First-principles data

RPBE predicts that the (110) surface plane of cubic Fe17Ni12 (I-43m, cubic) (slab: large) has a ΔE_O (RPBE) of -0.595 eV. RPBE predicts that the (103) surface of TaAu5 (P4/mmm) (slab: large) has a ΔE_O (RPBE) of -1.151 eV. RPBE gives Li3Cd3Sn (P63/m) (remark: +0.09 eV and −0.88 eV on other faces) a ΔE_O (RPBE) of -0.53 eV. RPBE predicts that the (100) surface plane of orthorhombic K2Zn5As4 (Cmcm, orthorhombic) (remark: relaxed again to a volume 11% larger than its try's) has a ΔE_O (RPBE) of 0.80 eV, a *CO adsorption energy ΔE from RPBE of -0.11 eV and a relative adsorption energy E_ad(O) − E_ad(CO) at the RPBE level of 0.91 eV. RPBE gives the (112) surface of TaFePd6 (P4/mmm) (slab: large) a ΔE_O (RPBE) of -1.00 eV, a *CO adsorption energy ΔE from RPBE of -0.97 eV and a relative adsorption energy E_ad(O) − E_ad(CO) at the RPBE level of -0.032 eV. RPBE gives the (10-10) surface of Ta3GaC2 (P63/mmc) a ΔE_O (RPBE) of -1.311 eV. RPBE predicts that rhombohedral La3Au4 (R-3, rhombohedral) (remark: −2.75 eV and −2.67 eV on other faces) has a ΔE_O (RPBE) of -2.379 eV. RPBE gives the (131) surface plane of orthorhombic Nb2RuIr3 (Cmmm, orthorhombic) (slab: large) a ΔE_O (RPBE) of -1.30 eV, a *OH adsorption energy ΔE from RPBE of -0.84 eV and a relative adsorption energy E_ad(O) − E_ad(OH) at the RPBE level of -0.46 eV.